1. ordered In0.25Ga0.75Te0.25Se0.5S0.25 in #6: PET-OMAD-S+D3(BJ) (machine-learned potential) average volume per atom 24.9 Å³ per atom
2. MgHfSn2 in R-3m: AM05 (remark: doubtful: it includes the strain energy of another functional's geometry) heat of formation -0.20 eV/atom
3. Pd2 Si1 Y1 in #194, neutral missing Si atom (VSi), supercell of 32 atoms: LDA density of states within about 0.4 eV of the Fermi energy 0.539 states/eV per atom
4. Al3 Ga3 In1 N7 in #8: PBEsol average volume per atom 11.5 Å³ per atom